According to r2SCAN meta-GGA, Nb3W (Pm-3n) has a lowest optical phonon frequency at Γ (imaginary shown as negative) of 97.05 1/cm.

At the HSE06 hybrid DFT level, AgBSe2 (Cc, #9) (P = 2 GPa) shows a lowest optical phonon frequency at Γ (imaginary shown as negative) of 30.55 1/cm.

According to PET-OMat-S (machine-learned potential), LaSc2Ni (P4/mmm, #123) has a lowest optical phonon frequency at Γ (imaginary shown as negative) of 74.82 1/cm.

According to DFT (PBEsol), Ge4SSeTe2 (R-3m) (at 1.5 GPa) has a lowest optical phonon frequency at Γ (imaginary shown as negative) of -83.67 1/cm.

At the DFT (PBEsol) level, Cs2SrZnBi2 (P-4m2, #115) shows a lowest optical phonon frequency at Γ (imaginary shown as negative) of 19.39 1/cm.

According to r²SCAN+D4, BaSrCu2S2F2 (P4mm) (+2.4% shear strain between [110] and [001]) has a lowest optical phonon frequency at Γ (imaginary shown as negative) of 60.33 1/cm, a mean clamped-ion dielectric constant of 5.022 and a long-wavelength refractive index n_∞ averaged over polarisation directions of 2.241.

According to PET-OMAD-S (machine-learned potential), IrPtCuGa (F-43m) has a lowest optical phonon frequency at Γ (imaginary shown as negative) of 128.0 1/cm.

At the PET-MAD-S 1.6 (machine-learned potential) level, Ta4WV (P4/mmm, #123) shows a lowest optical phonon frequency at Γ (imaginary shown as negative) of 64.79 1/cm.

According to r2SCAN meta-GGA, YGe3 (Cmcm, #63) (uniaxial strain ε = -1% along [010]) has a lowest optical phonon frequency at Γ (imaginary shown as negative) of 54.89 1/cm.

According to HSEsol, VCo3 (Pm-3m) has a lowest optical phonon frequency at Γ (imaginary shown as negative) of 217.2 1/cm.

According to DFT (PBEsol), TiMoCN (I-4m2) has a lowest optical phonon frequency at Γ (imaginary shown as negative) of 83.16 1/cm.

According to HSEsol, KBeSb (P-6m2, #187) has a lowest optical phonon frequency at Γ (imaginary shown as negative) of 94.55 1/cm.

According to rVV10, skippenite (Bi2Se2Te) ((0001) biaxial strain, ε = -0.75%) has a lowest optical phonon frequency at Γ (imaginary shown as negative) of 41.09 1/cm.

According to DFT (PBEsol), Cs2LiInCl6 (P-3m1) (+1.5% uniaxial strain along [1-100], other dimensions held) has a lowest optical phonon frequency at Γ (imaginary shown as negative) of 31.85 1/cm.

According to DFT (PBEsol), SrHfV2O8 (C2/m, #12) (uniaxial strain ε = -1.5% along [001]) has a lowest optical phonon frequency at Γ (imaginary shown as negative) of 44.00 1/cm, a mean clamped-ion dielectric constant of 3.896 and a long-wavelength refractive index n_∞ averaged over polarisation directions of 1.974.

According to DFT (PBEsol), Ti4GaC2Se (P-6m2, #187) has a lowest optical phonon frequency at Γ (imaginary shown as negative) of 101.0 1/cm, an ab-plane electron-phonon resistivity at 300 K of 14.88 uOhm cm, a 300 K lattice-scattering resistivity along c of 35.47 uOhm cm, a total EPC strength λ of 0.173 and a 300 K electron mean free path of 12.65 nm.

According to DFT (PBEsol), Mg2SnS3O (Cm, #8) (+1.8% [001]/[010] shear strain) has a lowest optical phonon frequency at Γ (imaginary shown as negative) of 73.41 1/cm.

At the SevenNet-l3i5 (machine-learned potential) level, NbRu3 (P6_3/mmc, #194) shows a lowest optical phonon frequency at Γ (imaginary shown as negative) of 50.66 1/cm.

According to DFT (PBEsol), CaAg2 (Imma, #74) ((010) biaxial strain, ε = -1.5%) has a lowest optical phonon frequency at Γ (imaginary shown as negative) of 52.74 1/cm.

According to MACE-MPA-0 (machine-learned potential), HfMnAu4 (P4/mmm) (at 4 GPa) has a lowest optical phonon frequency at Γ (imaginary shown as negative) of 62.91 1/cm.

According to DFT-LDA, Ba2TlNbO6 (I4/m, #87) has a lowest optical phonon frequency at Γ (imaginary shown as negative) of 41.48 1/cm.

According to SevenNet-l3i5 (machine-learned potential), Ba4OSe3 (R-3m, #166) has a lowest optical phonon frequency at Γ (imaginary shown as negative) of -102.1 1/cm.

At the EAM (force field) level, NiPt2Au9 (C2/m, #12) ((001) biaxial strain, ε = -1.5%) shows a lowest optical phonon frequency at Γ (imaginary shown as negative) of 34.38 1/cm.

At the DFT (PBEsol) level, CaYZn2Ga4 (Amm2, #38) shows a lowest optical phonon frequency at Γ (imaginary shown as negative) of 80.55 1/cm.

According to MACE-MPA-0 (machine-learned potential), RuNiCuAl3 (Amm2) has a lowest optical phonon frequency at Γ (imaginary shown as negative) of 103.5 1/cm.

According to DFT (PBEsol), FeSi-type ruthenium monosilicide (P2_13, #198) (uniaxial strain ε = -1% along [110]) has a lowest optical phonon frequency at Γ (imaginary shown as negative) of 164.0 1/cm.

At the MACE-MPA-0 (machine-learned potential) level, Ni2AuZn3 (P4/mmm) (remark: doubtful: it relaxed to a cell whose proportions differ from the given one's by over 8%) shows a lowest optical phonon frequency at Γ (imaginary shown as negative) of 55.60 1/cm.

According to PET-MAD-S 1.6 (machine-learned potential), Ba2AgAs (Fm-3m) has a lowest optical phonon frequency at Γ (imaginary shown as negative) of 71.18 1/cm.

According to rVV10, beta-gallium(II) sulfide (+1.2% [1-100]/[0001] shear strain) has a lowest optical phonon frequency at Γ (imaginary shown as negative) of 23.55 1/cm.

At the PET-OMat-S (machine-learned potential) level, VPt (P4/mmm) (+4.5% biaxial strain in the (100) plane) shows a lowest optical phonon frequency at Γ (imaginary shown as negative) of 122.9 1/cm.

According to HSE06+D3, B2ClBr5 (Pm, #6) has a lowest optical phonon frequency at Γ (imaginary shown as negative) of 20.87 1/cm.

According to PBEsol+D3, In4P2BiSb (P-4m2, #115) has a lowest optical phonon frequency at Γ (imaginary shown as negative) of 23.94 1/cm.